We ran PBEsol on wurtzite GaSb in P63mc (+1% biaxial strain in the (0001) plane) and found that its a-axis length is 4.351 Å, its length of lattice vector c is 7.071 Å, its density is 5.487 g/cm³, its mean nearest-neighbour (NN) spacing is 2.659 Å, its minimum first-shell distance around Ga is 2.659 Å and its largest Ga–ligand distance in the first coordination shell is 2.660 Å. As measured, unstrained GaSb (F-43m) has a density of 5.6137 g/cm³ (single crystal, 298 K). We ran PBEsol on AgCuMn<sub>2</sub>Sb<sub>2</sub> in P-4m2 and found that its a-axis length is 3.947 Å, its length of lattice vector c is 6.772 Å, its density is 8.260 g/cm³, its mean nearest-neighbour (NN) spacing is 2.698 Å, its minimum first-shell distance around Ag is 2.791 Å and its largest Ag–ligand distance in the first coordination shell is 2.900 Å.